DFT results

We ran DFT-r2SCAN on the (100) surface of Mg40Zn7SnN32 in Imm2 (remark: may be polar) and found that its surface energy is 1.32 J/m2.
When a (111)-oriented surface of Na$_{3}$Ir$_{4}$Ge$_{4}$ in I-43m is calculated with DFT-r2SCAN, the surface energy is 1.25 J/m2.
We ran DFT-r2SCAN on a (001)-oriented surface of Sr$_{2}$Ga$_{6}$O$_{11}$ in Pnnm (remark: may be polar) and found that its surface energy is 1.44 J/m2.
When a (102)-oriented surface of Pd$_{5}$HgSb in P4/mmm is calculated with DFT-r2SCAN, the surface energy is 1.21 J/m2.
We ran DFT-r2SCAN on a (201)-oriented surface of Co$_{5}$Os$_{11}$ in P4/mmm and found that its surface energy is 2.92 J/m2.
When a (110)-oriented surface of Zr$_{2}$Zn$_{2}$In in P4/mbm is calculated with DFT-r2SCAN, the surface energy is 1.58 J/m2.
We ran DFT-r2SCAN on the (1-11) surface of SrCa7Zn24O32 in P1 and found that its surface energy is 0.77 J/m2.
We ran DFT-r2SCAN on a (22-1)-oriented surface of Ca$_{7}$Sc$_{16}$TiSe$_{32}$ in C2/m and found that its surface energy is 0.42 J/m2.